Simulation summary

compound  space group  case  functional  remark  calculated band gap [eV]  observed
TiNb₂  P6₃/mmc, hexagonal  -  rMS-RPBEl  -  0.00  -
SrLaVO₄  Cmcm, orthorhombic  -  HISS  doubtful  2.15  -
TaRu  P4/mmm, tetragonal  at 8 GPa  HSE06 hybrid DFT  -  0.00  -
MgCdGe  F-43m, cubic  +2.25% uniaxial strain along [111]  HISS  doubtful: so small a gap may close between the k-points  0.10  -
CaMg₃La₂Ni₄  C222, orthorhombic  on the lattice of CaMg3La2Pt4  r2SCAN meta-GGA  -  0.00  -
MgC₂ (magnesium dicarbide)  P4₂/mnm, tetragonal  +3% biaxial strain in the (100) plane, other dimensions held  HSE06 hybrid DFT  -  4.02  -
Ta₂Ag₉Ni  I4/mmm, tetragonal  I4/mmm order with 67% unlike pairs  HSE06 hybrid DFT  -  0.00  -
NiTiO₃ (nickel titanium oxide)  R32, rhombohedral  -3% biaxial strain in the (0001) plane  HSE06 hybrid DFT  not the ground state  2.85  -
Au8Ag2InGa  P2/m  -  HISS  -  0.00  -
ordered GaP₀.₅As₀.₅  P-4m2, tetragonal  on the lattice of In2PAs  PBEsol+D3(BJ)  -  0.00  unstrained GaP0.5As0.5 (alloy, F-43m): band gap 2.05 eV
C₆Br₆  P2₁/c, monoclinic  -  B3PW91  -  3.98  -
BaBiF6  C2/m  -  r²SCAN+D4  -  0.00  -
AlMo5  Cmmm  +1.5% biaxial strain in the (010) plane  HSE06 hybrid DFT  -  0.00  -
Sn₄H₈N₂S₂  C2/c, monoclinic  -  M06-SX  -  2.81  -
ordered Mg₀.₂₅Zn₀.₇₅Co  P4/mmm, tetragonal  -  HSE06 hybrid DFT  -  0.00  -
CdSn₃O₄  I4mm, tetragonal  at 8 GPa  OFR2  -  0.35  -